DFT results

With r2SCAN+D3(BJ)+SOC, we obtain for Sc at the Ta position (Sc_Ta) in TiNb2TaC4 (P2/m) (1 of 4 replaced) a density of electronic states g(E) within roughly 0.4 eV on either side of the Fermi level of 0.308 states/eV per atom.
Calculations on phi-AgIn2 (I4/mcm) with LDA yield a density of electronic states g(E) within roughly 0.4 eV on either side of the Fermi level of 0.388 states/eV per atom.
Calculations on C at the N position (C_N) in ZrN (I4/mmm) (doped with 25% carbon and biaxially strained by -3% in the (001) plane) with LDA yield a density of electronic states g(E) within roughly 0.4 eV on either side of the Fermi level of 0.269 states/eV per atom.
Calculations on YRu3B2 (P6/mmm) with revPBE yield a density of electronic states g(E) within roughly 0.4 eV on either side of the Fermi level of 0.686 states/eV per atom.
With PBE+D3(BJ), we obtain for AgAu (P4/mmm) a density of electronic states g(E) within roughly 0.4 eV on either side of the Fermi level of 0.264 states/eV per atom and a ΔE_mix vs. Fm-3m Au and Fm-3m Ag of -63.04 meV per atom.
Calculations on a neutral Zr vacancy (V_Zr) in ZrAl3 (C2/m) (calculated in a cell of 32 atoms) with LAK yield a density of electronic states g(E) within roughly 0.4 eV on either side of the Fermi level of 0.277 states/eV per atom.
Calculations on P at the C position (P_C) (site 2 of 2) in TaNbC (Cm) (x_P = 11.1%) with SCAN yield a density of electronic states g(E) within roughly 0.4 eV on either side of the Fermi level of 0.376 states/eV per atom.
Calculations on ScTi2Ru3 (P-3m1) with GGA-PBEsol yield a density of electronic states g(E) within roughly 0.4 eV on either side of the Fermi level of 0.379 states/eV per atom, a free-carrier plasma energy averaged over all directions of 5.455 eV, a free-carrier plasma energy in the ab plane of 5.397 eV, a free-carrier plasma energy in the c direction of 5.570 eV, a direction-averaged ρλ of 12.38 10⁻¹⁶ Ω m² and an in-plane ρ0 × λ (⊥ c) of 12.59 10⁻¹⁶ Ω m².
Calculations on cubic Laves phase HfFe2 with GGA-PBE yield a density of electronic states g(E) within roughly 0.4 eV on either side of the Fermi level of 0.791 states/eV per atom, a spin polarization near the Fermi level of -6.17 % and a largest on-site spin moment of 1.902 μB.
With PBE+D3(BJ), we obtain for N at the Se position (N_Se) in NbWS2Se2 (P-6m2) (x_N = 25%) a density of electronic states g(E) within roughly 0.4 eV on either side of the Fermi level of 0.255 states/eV per atom.
With r²SCAN, we obtain for body-centered tetragonal Sn (I4/mmm) a density of electronic states g(E) within roughly 0.4 eV on either side of the Fermi level of 0.516 states/eV per atom.
Calculations on a neutral Si vacancy (Vac_Si) in VPtSi (F-43m) (calculated in a cell of 24 atoms) with GGA-PBEsol yield a density of electronic states g(E) within roughly 0.4 eV on either side of the Fermi level of 0.883 states/eV per atom, a spin polarization near the Fermi level of 37.83 %, a total spin magnetic moment of the cell of 3.368 μB and a largest on-site spin moment of 1.162 μB.